Calculated properties

1. KLaFeTaO$_{6}$ in P4mm, nitrogen substituting for oxygen ($\mathrm{N_{O}}$) (site 1 of 4), 8.33% N doping: HSE03 (remark: not the ground state) total magnetic moment per cell 9 μ_B, maximum local spin moment 3.705 μ_B
2. SnP$_{2}$O$_{6}$ in R3, silicon substituting for phosphorus ($\mathrm{Si_{P}}$) (site 1 of 2), 25% Si doping: r2SCAN+D3(BJ) total magnetic moment per cell 1 μ_B, maximum local spin moment 0.151 μ_B
3. Al$_{4}$P$_{2}$AsSb in P1, neutral phosphorus vacancy ($\mathrm{V_{P}}$) (site 2 of 2), 32 atoms/cell: GGA-PBE total magnetic moment per cell 0.971 μ_B, maximum local spin moment 0.074 μ_B
4. Bi2InSbTe6, neutral Bi vacancy (site 1 of 2) in a sheet, 20-atom cell: GGA-PBEsol (remark: doubtful) total magnetic moment per cell 0.312 μ_B, maximum local spin moment 0.029 μ_B
5. Ba$_{2}$SrTi$_{3}$O$_{9}$ in Pmm2, neutral oxygen vacancy ($\mathrm{V_{O}}$) (site 1 of 6), 30 atoms/cell: GGA-PBE (remark: doubtful: the moment doesn't fit the electron count, so bands are partly filled on this k-mesh) total magnetic moment per cell 1.528 μ_B, maximum local spin moment 0.185 μ_B
6. MgCdZn2O4 in Pm, Au substituting for Mg, 1 in 4: DFT-LDA total magnetic moment per cell 0.924 μ_B, maximum local spin moment 0.251 μ_B
7. ZrCoBi in F$\bar{4}$3m, neutral zirconium on the cobalt site ($\mathrm{Zr_{Co}}$), 24 atoms/cell: GGA-PBE (remark: doubtful) total magnetic moment per cell 3.076 μ_B
8. In$_{2}$GeSiO$_{7}$ in Cm, mercury substituting for indium ($\mathrm{Hg_{In}}$), 1 out of 8: r²SCAN total magnetic moment per cell 1 μ_B, maximum local spin moment 0.166 μ_B
9. NaNbO$_{3}$ in R3c, hafnium substituting for niobium ($\mathrm{Hf_{Nb}}$), 1 out of 6: PBE0 (remark: doubtful) total magnetic moment per cell 1 μ_B
10. ScInAl$_{2}$O$_{6}$ in R3, silicon substituting for aluminum ($\mathrm{Si_{Al}}$) (site 1 of 2), 12.5% Si doping: optB86b-vdW (remark: doubtful) total magnetic moment per cell 0.407 μ_B, maximum local spin moment 0.104 μ_B
11. Ge$_{3}$Si$_{3}$N$_{8}$ in C2, niobium substituting for germanium ($\mathrm{Nb_{Ge}}$) (site 1 of 2), 1 out of 6: GGA-PBEsol total magnetic moment per cell 1 μ_B, maximum local spin moment 0.608 μ_B
12. rock-salt LiCl in Fm-3m, Se substituting for Cl, 1 in 27: GGA-PBEsol total magnetic moment per cell 1 μ_B, maximum local spin moment 0.318 μ_B
13. Mg$_{2}$Sn$_{3}$O$_{8}$ in P6$_{3}$mc, neutral magnesium vacancy ($\mathrm{V_{Mg}}$) (4-fold site), 26 atoms/cell: DFT-LDA total magnetic moment per cell 2 μ_B, maximum local spin moment 0.361 μ_B
14. GaAlAs$_{2}$ in P3m1, tin substituting for gallium ($\mathrm{Sn_{Ga}}$) (site 3 of 3), 1 out of 9: GGA-PBEsol (remark: doubtful) total magnetic moment per cell 0.353 μ_B, maximum local spin moment 0.039 μ_B
15. ZnSiN$_{2}$ in P3m1, neutral zinc vacancy ($\mathrm{V_{Zn}}$), 36 atoms/cell: DFT-LDA (remark: doubtful) total magnetic moment per cell 0.220 μ_B, maximum local spin moment 0.021 μ_B
16. Sb2SeTe2, P substituting for Se in a sheet, 25% P: GGA-PBE (remark: doubtful) total magnetic moment per cell 0.150 μ_B, maximum local spin moment 0.009 μ_B
17. BaMg$_{2}$Bi$_{2}$ in P$\bar{3}$m1, indium substituting for magnesium ($\mathrm{In_{Mg}}$), 16.7% In-doped, under +1.5% (0001) epitaxial strain: GGA-PBE (remark: doubtful) total magnetic moment per cell 0.159 μ_B, maximum local spin moment 0.017 μ_B
18. InGaS$_{3}$ in R3c, neutral gallium vacancy ($\mathrm{V_{Ga}}$), 30 atoms/cell: GGA-PBE (remark: doubtful: the moment doesn't fit the electron count, so bands are partly filled on this k-mesh) total magnetic moment per cell 1.211 μ_B, maximum local spin moment 0.102 μ_B
19. calcite-type AlBO$_{3}$, silicon substituting for aluminum ($\mathrm{Si_{Al}}$), 1 out of 8: GGA-PBE total magnetic moment per cell 0.998 μ_B, maximum local spin moment 0.365 μ_B
20. W$_{2}$Mo$_{2}$Se$_{7}$Te in Cm, bismuth substituting for tellurium ($\mathrm{Bi_{Te}}$), 1 out of 4: rVV10 total magnetic moment per cell 0.985 μ_B, maximum local spin moment 0.137 μ_B
21. ScGaAl$_{2}$O$_{6}$ in R3, germanium substituting for gallium ($\mathrm{Ge_{Ga}}$), 1 out of 4: GGA-PBE total magnetic moment per cell 0.999 μ_B, maximum local spin moment 0.329 μ_B
22. WMoS$_{2}$Se$_{2}$ in P3m1, neutral selenium on the tungsten site ($\mathrm{Se_{W}}$) (next to 6 S), 36 atoms/cell: PBE+D3(BJ) (remark: doubtful) total magnetic moment per cell 0.172 μ_B, maximum local spin moment 0.046 μ_B
23. HfSnSSe$_{3}$ in P3m1, neutral tin on the selenium site ($\mathrm{Sn_{Se}}$) (site 2 of 3), 24 atoms/cell: DFT-LDA total magnetic moment per cell 0.000 μ_B, maximum local spin moment 0.000 μ_B
24. KNaH$_{2}$S$_{2}$ in Pm, neutral hydrogen vacancy ($\mathrm{V_{H}}$) (site 2 of 2), 36 atoms/cell: DFT-LDA total magnetic moment per cell 0.999 μ_B, maximum local spin moment 0.392 μ_B